[LC-ωPBE-D3(BJ)/SMD//B3LYP-D4] aqueous Si-Ge scission with HF as the etching species (Si(OH)2F-GeH3 cluster for SiGe), 1 M etchant, 3 more waters treated explicitly, associative channel (remark: this method missed its lab check; the change with temperature is unreliable; ωB97M-V's barriers for Ge and SiGe are far above those from measured etch rates): log10 of the pseudo-first-order Eyring rate constant per bond in s⁻¹ at 80 °C and 1 mol/L etchant = -0.3
[r2SCAN-D4/SMD//B3LYP-D4] aqueous Si-N scission with HF as the etching species (SiF3-NHBH2 cluster for SiBN), 1 M etchant, 3 more waters treated explicitly, associative channel (remark: this method missed its lab check; the change with temperature is unreliable; ωB97M-V's Si-N barriers are far below those from measured etch rates): log10 of the pseudo-first-order Eyring rate constant per bond in s⁻¹ at 80 °C and 1 mol/L etchant = 6.2
[LC-ωPBE-D3(BJ)/SMD//B3LYP-D4] hydrolytic cleavage of the aluminum–nitrogen bond of the AlN model compound Al(OH)2(H2O)-NHAl(OH)2(H2O) facilitated by aqueous NH3, 3 extra explicit H2O, [etchant] = 1 M, hydrolysis pathway (remark: this method missed its lab check; the change with temperature is unreliable; the metal has fewer neighbors than in many solids, so may react far more easily than its film; the metal may hold too few waters; ωB97M-V's barriers on metals are below measured ones; forms with a further bridge, which can be much lower, were left out): log10 of the pseudo-first-order Eyring rate constant per bond in s⁻¹ at 80 °C and 1 mol/L etchant = 5.0
[LC-ωPBE-D3(BJ)/SMD//B3LYP-D4] Si–O bond cleavage in Si(OH)2F-OSi(OH)3 (a cluster model of SiO2) by HF2⁻ in aqueous solution, 1 M etchant, 4 more waters treated explicitly, associative channel (remark: this method missed its lab check; the change with temperature is unreliable; the vibrations don't confirm a saddle): log10 of the pseudo-first-order Eyring rate constant per bond in s⁻¹ at 80 °C and 1 mol/L etchant = 5.3
[LC-ωPBE-D3(BJ)/SMD//B3LYP-D4] acid hydrolysis of the Si–C bond in the low-k organosilicate cluster model Si(OH)3-CH3 by aqueous H3O⁺, dissociative route in 1 M etchant with 4 extra explicit solvent waters (remark: this method missed its lab check; the change with temperature is unreliable; a structure keeps a stray imaginary mode; probably too high, as the hydronium must stay beside the bond): log10 of the pseudo-first-order Eyring rate constant per bond in s⁻¹ at 80 °C and 1 mol/L etchant = -13.6, log10 of the pseudo-first-order Eyring rate constant per bond in s⁻¹ at 160 °C and 1 mol/L etchant = -10.3
[ωB97M-V/C-PCM//B3LYP-D4] Si–N bond cleavage in water of the SiON model cluster Si(OSiH3)2(NH2)–NHSiH3 by OH⁻ accompanied by N(CH3)4⁺, explicit solvation by 3 extra waters, 1 molar etchant in preassociated form, associative channel (remark: this method missed its lab check; the change with temperature is unreliable; probably overstates the barrier, as another protonated group would leave first; ωB97M-V's Si-N barriers are far below those from measured etch rates): log10 of the Eyring rate constant per bond (s⁻¹) at 80 °C and 1 M preassociated etchant = 4.3
[LC-ωPBE-D3(BJ)/SMD//B3LYP-D4] the aqueous cleavage of the Si-O bond of Si(CH3)(OH)2-OSiH3 (a cluster model of a low-k organosilicate) by water (helped by acetic acid), 3 further explicit waters, etchant at 1 mol/L, associative path (remark: this method missed its lab check; the change with temperature is unreliable): log10 of the pseudo-first-order Eyring rate constant per bond in s⁻¹ at 80 °C and 1 mol/L etchant = -2.3
[DLPNO-CCSD(T)/CBS//B3LYP-D4 plus ωB97M-V/SMD solvation] the aqueous cleavage of the Si-H bond of SiH2(CH3)-H (a cluster model of hydrogen-rich SiC or SiCO) by HF2⁻, 3 further explicit waters, etchant at 1 mol/L, associative path (remark: this method missed its lab check; the change with temperature is unreliable): log10 of the pseudo-first-order Eyring rate constant per bond in s⁻¹ at 80 °C and 1 mol/L etchant = -1.3
[PBE0-D3(BJ)/SMD//B3LYP-D4] aqueous-phase oxidation by peroxyacetic acid of the Si-Si bond in silicon modeled as a Si(OH)3-SiH2OH cluster, with 3 extra water molecules treated explicitly, 1 mol L⁻¹ etchant, oxidation via a multistep mechanism (remark: this method missed its lab check; the change with temperature is unreliable; a lower path may exist): log10 of the pseudo-first-order Eyring rate constant per bond in s⁻¹ at 80 °C and 1 mol/L etchant = 0.2
[PBE0-D3(BJ)/SMD//B3LYP-D4] AlF2(H2O)-NHAl(OH)2(H2O) + H2O2(aq) Al-N bond-cleavage step without O-O scission, on a cluster model of AlN, pathway with the entering group first bound to the metal, at 1 M etchant with 3 more explicit waters (remark: this method missed its lab check; the change with temperature is unreliable; the metal has fewer neighbors than in many solids, so may react far more easily than its film; the metal may hold too few waters; ωB97M-V's barriers on metals are below measured ones; forms with a further bridge, which can be much lower, were left out): log10 of the pseudo-first-order Eyring rate constant per bond in s⁻¹ at 80 °C and 1 mol/L etchant = 4.1
[PBE0-D3(BJ)/SMD//B3LYP-D4] aqueous oxidation of the Si-H bond of Si-H at a corner of a ten-atom cage cut from silicon and capped with H, as on a (111) face (a cluster model of silicon) by H2O2 with F⁻, multi-step oxidation pathway, 3 extra explicit waters, 1 mol L⁻¹ pre-associated etchant (remark: this method missed its lab check; the change with temperature is unreliable): log10 of the Eyring rate constant per bond (s⁻¹) at 80 °C and 1 M preassociated etchant = -5.6
[PBE0-D3(BJ)/SMD//B3LYP-D4] H2O2/HCl oxidation of the Si-H bond in the SiGe cluster model SiH2(GeH3)-H, in water, 3 additional explicit water molecules, 1 M preassociated etchant, single-step oxidation (remark: this method missed its lab check; the change with temperature is unreliable): log10 of the Eyring rate constant per bond (s⁻¹) at 80 °C and 1 M preassociated etchant = -5.9
[LC-ωPBE-D3(BJ)/SMD//B3LYP-D4] Si-O bond-breaking step in wet etching of Hf silicate by aqueous HF2⁻ (cluster model Si(OH)3-OHf(OH)3), 1 M etchant, 3 more waters treated explicitly, associative channel (remark: this method missed its lab check; the change with temperature is unreliable; the metal has fewer neighbors than in many solids, so may react far more easily than its film; the metal may hold too few waters; forms with a further bridge, which can be much lower, were left out): log10 of the pseudo-first-order Eyring rate constant per bond in s⁻¹ at 80 °C and 1 mol/L etchant = 3.5
[PBE0-D3(BJ)/SMD//B3LYP-D4] the aqueous cleavage of the B-O bond of B(OH)2-OSi(OH)3 (a cluster model of borosilicate glass) by acid hydrolysis with H3O⁺, 6 further explicit waters, etchant at 1 mol/L, associative path (remark: this method missed its lab check; the change with temperature is unreliable; probably too high, as the hydronium must stay beside the bond): log10 of the pseudo-first-order Eyring rate constant per bond in s⁻¹ at 80 °C and 1 mol/L etchant = 3.5, log10 of the pseudo-first-order Eyring rate constant per bond in s⁻¹ at 160 °C and 1 mol/L etchant = 3.3
[ωB97M-V/SMD//B3LYP-D4] the aqueous cleavage of the In-O bond of In(OH)F(H2O)-OIn(OH)2(H2O) (a cluster model of In2O3) by HF with H3O⁺, 3 further explicit waters, etchant at 1 mol/L, its parts already together, a path on which the metal first binds the new group (remark: this method missed its lab check; a structure keeps a stray imaginary mode; the metal has fewer neighbors than in many solids, so may react far more easily than its film; the metal may hold too few waters; ωB97M-V's barriers on metals are below measured ones; forms with a further bridge, which can be much lower, were left out): log10 of the Eyring rate constant per bond (s⁻¹) at 25 °C and 1 M preassociated etchant = 3.9
[ωB97M-V/C-PCM//B3LYP-D4] hydrolytic cleavage of the gallium–oxygen bond of the Ga2O3 model compound GaCl2(H2O)-OGa(OH)2(H2O) by H2O in an aqueous medium, hydrolyzed in pure water, 3 more waters included explicitly (remark: this method missed its lab check; the change with temperature is unreliable; the metal has fewer neighbors than in many solids, so may react far more easily than its film; the metal may hold too few waters; ωB97M-V's barriers on metals are below measured ones; forms with a further bridge, which can be much lower, were left out): log10 of the Eyring rate constant per bond (s⁻¹) in pure water at 80 °C = 9.1, log10 of the Eyring rate constant per bond (s⁻¹) in pure water at 160 °C = 8.3
[r2SCAN-D4/SMD//B3LYP-D4] attack of H3PO4(aq) that breaks the Si–N bond of SiF3-NHSiH3 (a cluster representing silicon nitride), no further explicit waters, etchant at 1 mol/L, associative path (remark: this method missed its lab check; the change with temperature is unreliable; ωB97M-V's Si-N barriers are far below those from measured etch rates): log10 of the pseudo-first-order Eyring rate constant per bond in s⁻¹ at 80 °C and 1 mol/L etchant = 7.4, log10 of the pseudo-first-order Eyring rate constant per bond in s⁻¹ at 160 °C and 1 mol/L etchant = 6.9
[r2SCAN-D4/SMD//B3LYP-D4] F⁻ attack on a GeH2(SiH3)-SiH3 cluster representing SiGe with Ge–Si bond rupture in aqueous medium, 2 extra explicit H2O, [etchant] = 1 M, direct route, no adduct (remark: this method missed its lab check; the change with temperature is unreliable; ωB97M-V's barriers for Ge and SiGe are far above those from measured etch rates): log10 of the pseudo-first-order Eyring rate constant per bond in s⁻¹ at 80 °C and 1 mol/L etchant = -11.9
[PBE0-D3(BJ)/SMD//B3LYP-D4] the aqueous cleavage of the Ga-O bond of Ga(OH)2(H2O)-OZn(OH)(H2O)2 (a cluster model of an oxide of In, Ga, Zn or Sn, such as IGZO or ITO) by water, 3 further explicit waters, in pure water, hydrolysis (remark: this method missed its lab check; the change with temperature is unreliable; the metal has fewer neighbors than in many solids, so may react far more easily than its film; the metal may hold too few waters; ωB97M-V's barriers on metals are below measured ones; forms with a further bridge, which can be much lower, were left out): log10 of the Eyring rate constant per bond (s⁻¹) in pure water at 80 °C = 5.9, log10 of the Eyring rate constant per bond (s⁻¹) in pure water at 160 °C = 6.0
[LC-ωPBE-D3(BJ)/SMD//B3LYP-D4] F⁻ attack on a Zr(OH)3-OZr(OH)3 cluster representing ZrO2 with Zr–O bond rupture in aqueous medium, pathway with the entering group first bound to the metal, at 1 M etchant with 6 more explicit waters (remark: this method missed its lab check; the change with temperature is unreliable; the metal has fewer neighbors than in many solids, so may react far more easily than its film; the metal may hold too few waters; ωB97M-V's barriers on metals are below measured ones; forms with a further bridge, which can be much lower, were left out): log10 of the pseudo-first-order Eyring rate constant per bond in s⁻¹ at 80 °C and 1 mol/L etchant = 4.6
[r2SCAN-D4/SMD//B3LYP-D4] Si–N bond cleavage in the silicon nitride cluster model Si(NHSiH3)2(NH2)-NHSiH3 by two HF molecules in aqueous solution, explicit solvation by 3 extra waters, 1 molar etchant in preassociated form, associative channel (remark: this method missed its lab check; the change with temperature is unreliable; ωB97M-V's Si-N barriers are far below those from measured etch rates): log10 of the Eyring rate constant per bond (s⁻¹) at 80 °C and 1 M preassociated etchant = 7.5
[ωB97M-V/C-PCM//B3LYP-D4] rupture of the Si–N linkage upon OH⁻ attack on SiF3–N(SiH3)2 (a molecular model of silicon nitride) in aqueous media, 1 M etchant, 6 more waters treated explicitly, associative channel (remark: this method missed its lab check; the change with temperature is unreliable; ωB97M-V's Si-N barriers are far below those from measured etch rates): log10 of the pseudo-first-order Eyring rate constant per bond in s⁻¹ at 80 °C and 1 mol/L etchant = -0.2
[PBE0-D3(BJ)/SMD//B3LYP-D4] the aqueous cleavage of the Si-N bond of Si(OPO(OH)2)(OH)2-NHSiH3 (a cluster model of nitride in phosphoric acid) by OH⁻ with N(CH3)4⁺, 3 further explicit waters, etchant at 1 mol/L, its parts already together, associative path (remark: this method missed its lab check; the change with temperature is unreliable; ωB97M-V's Si-N barriers are far below those from measured etch rates): log10 of the Eyring rate constant per bond (s⁻¹) at 80 °C and 1 M preassociated etchant = 3.1
[DLPNO-CCSD(T)/CBS//B3LYP-D4 plus ωB97M-V/SMD solvation] Si-Cl bond cleavage in Si(SiH3)3-Cl (cluster model of halogen-etched Si) by aqueous OH⁻, no added explicit water, 1 mol L⁻¹ etchant, direct reaction path bypassing any adduct (remark: this method missed its lab check; the change with temperature is unreliable; rough, as its top isn't a saddle; with so few waters the barrier may be far off): log10 of the pseudo-first-order Eyring rate constant per bond in s⁻¹ at 80 °C and 1 mol/L etchant = 8.6